Formula  Space group  Case  Method  Remark  Result
CoWSi2  No. 123  -  r²SCAN  -  density of states within about 0.2 eV of the Fermi level 0.578 states/eV per atom; mean Fermi velocity 4.768 10⁵ m/s
Li3Au  Fm-3m  -  GGA-PBEsol  -  density of states within about 0.2 eV of the Fermi level 0.330 states/eV per atom; mean Fermi velocity 7.254 10⁵ m/s; shear modulus (Hill average) 10.59 GPa; Young's modulus (Hill average) 29.03 GPa; elastic constant C11 39.27 GPa; elastic constant C12 36.13 GPa
InGaAsSb  R3m  +3% biaxial strain in the (0001) plane  r2SCAN+D3(BJ)  -  density of states within about 0.2 eV of the Fermi level 0.072 states/eV per atom
CsHgCl3  No. 221  same cell size and shape as CsPbCl3  PW91  doubtful  density of states within about 0.2 eV of the Fermi level 0.060 states/eV per atom
TiSSe  No. 164  -  PBE+D3(BJ)  -  density of states within about 0.2 eV of the Fermi level 0.274 states/eV per atom; shear modulus (Hill average) 33.48 GPa; Young's modulus (Hill average) 80.39 GPa; elastic constant C11 131.3 GPa; elastic constant C12 26.48 GPa; elastic constant C13 14.50 GPa
AuNiCd2Pb2  No. 22  -  AM05  doubtful  density of states within about 0.2 eV of the Fermi level 0.522 states/eV per atom
MoSn2S6  No. 12  -3.6% biaxial strain parallel to (001)  LDA  -  density of states within about 0.2 eV of the Fermi level 0.520 states/eV per atom
NbSbBr  No. 187  +1% biaxial strain parallel to (0001)  LDA  -  density of states within about 0.2 eV of the Fermi level 0.691 states/eV per atom